| Compound | Symmetry | System | Functional | Remark | Result |
|---|---|---|---|---|---|
| C2H3AuClN | No. 11 | - | r²SCAN+D3(BJ) | doubtful | lattice constant a 3.951 Å |
| MgScTiCSn | No. 47 | uniaxial [010] strain of +1.5% | HSE03 | - | density of states within about 0.2 eV of the Fermi level 0.450 states/eV per atom; energy relative to the unstrained cell 2.057 meV/atom; uniaxial stress, positive in tension 2.601 GPa |
| Mg2Au4SeS7 | No. 1 | - | HSE06 | - | density 6.862 g/cm³; mean distance to the nearest neighbour 2.395 Å; lattice constant a 6.739 Å; lattice constant b 6.751 Å; lattice constant c 7.669 Å; mean distance from Se to its 2 nearest neighbours 2.469 Å |
| CrCoNi2 | No. 123 | - | MS-PBEl | - | density of states within about 0.2 eV of the Fermi level 0.869 states/eV per atom; mean Fermi velocity 2.950 10⁵ m/s; spin polarisation near the Fermi level 46.90 %; largest spin moment on one atom 2.117 μB |
| LaCuSb | No. 187 | - | PET-MAD-S 1.6 (machine-learned potential) | - | bulk modulus 72 GPa |
| NbTiMo4 | Cmm2 | - | PBEsol | - | volume 15.7 Å³ per atom |
| Sc6Sn2C | No. 225 | - | LAK | - | formation energy -0.58 eV per atom |
| WFeCoSi | No. 216 | - | HSE06 | - | volume 12.1 Å³ per atom |
| Ga3Sb2 | P-3m1 | - | SCAN | - | density of states within about 0.2 eV of the Fermi level 0.366 states/eV per atom |
| SrSb2HfO6 | No. 146 | - | MACE-MPA-0 (machine-learned potential) | - | elastic constant C44 13.10 GPa; Poisson's ratio (Hill average) 0.316; longitudinal speed of sound in a polycrystal 3.541 km/s; transverse speed of sound in a polycrystal 1.838 km/s; elastic Debye temperature 234.4 K |
| CaPd2Ga3 | No. 191 | - | PET-OMAD-S (machine-learned potential) | - | volume 17.3 Å³ per atom |
| Co2HfSi2 | No. 139 | - | PET-OMAD-S (machine-learned potential) | without LO-TO splitting | highest zone-center phonon frequency 528 cm⁻¹ |